DFT results

We ran r2SCAN on HSE06 geometries on a defect pair of Zr-site Y and a missing O atom (YZr–VO) in baddeleyite (ZrO2) (charge 0, spin 1/2, on the O site with 3 Zr at a mean 2.09 Å, about C1 symmetry, nucleus: Zr with 6 O at 2.05 to 2.27 Å, 3.49 Å from the atom with the most spin) (remark: hardly checked against measurements for such a metal; the orbital term is left out, and may be large; the isotropic part lacks core polarization; in a test radical the isotropic part was over 25% off the all-electron value) and found that its axial ⁹¹Zr hyperfine coupling b (A∥ = a + 2b) is -11.2 MHz.